Calculations on SrCuPu₂N₄ [Cmcm] with DFT (r2SCAN) yield a nearest-neighbour bond length d(Cu–N) of 1.95 Å, a nearest-neighbour bond length d(Pu–N) of 2.24 Å and a nearest-neighbour bond length d(Sr–N) of 2.63 Å.
Calculations on Sr₂CaF₆ [Immm] with DFT (r2SCAN) yield a nearest-neighbour bond length d(Ca–F) of 2.38 Å and a nearest-neighbour bond length d(Sr–F) of 2.48 Å.
With DFT (r2SCAN), we obtain for Mg₃Pd₄Zn₄ [I4/mmm] a nearest-neighbour bond length d(Pd–Zn) of 2.60 Å and a nearest-neighbour bond length d(Mg–Pd) of 2.72 Å.
With DFT (r2SCAN), we obtain for YRhAl4Ge2 [R-3m] a nearest-neighbour bond length d(Rh–Al) of 2.50 Å, a nearest-neighbour bond length d(Al–Ge) of 2.57 Å and a nearest-neighbour bond length d(Y–Ge) of 2.94 Å.
Calculations on C₁₄H₁₄B₂N₂NiO₈S₄ [P1̄] with r2SCAN+rVV10 yield a nearest-neighbour bond length d(H–O) of 0.97 Å, a nearest-neighbour bond length d(N–H) of 1.04 Å, a nearest-neighbour bond length d(H–C) of 1.08 Å, a nearest-neighbour bond length d(C–O) of 1.23 Å, a nearest-neighbour bond length d(B–O) of 1.35 Å and a smallest carbon–carbon separation d_min of 1.38 Å.
With r2SCAN+rVV10, we obtain for FeNb₃Se₁₀ [Pm] a smallest selenium–selenium separation d_min of 2.35 Å, a nearest-neighbour bond length d(Fe–Se) of 2.47 Å and a nearest-neighbour bond length d(Nb–Se) of 2.47 Å.
Calculations on HfNiRhAl [F4̄3m] with DFT (r2SCAN) yield a nearest-neighbour bond length d(Hf–Ni) of 2.67 Å, a nearest-neighbour bond length d(Hf–Rh) of 2.67 Å and a nearest-neighbour bond length d(Ni–Al) of 2.67 Å.
Calculations on ZnGa8 [I4/mmm] with DFT (r2SCAN) yield a smallest gallium–gallium separation d_min of 2.85 Å and a nearest-neighbour bond length d(Zn–Ga) of 2.88 Å.